* ordered Ta0.5Nb0.5SCl (space group #6): vdW-DF-cx crystallographic density Dx 5.63 g/cc, ΔE vs. competing phases 117 meV/atom, total density of states (TDOS) at EF 0.19 per eV per atom
* Sr2Mg2Hg (space group #71): r²SCAN crystallographic density Dx 4.33 g/cc, ΔE vs. competing phases 84 meV/atom, E_coh per atom 1.71 eV per atom, total density of states (TDOS) at EF 0.64 per eV per atom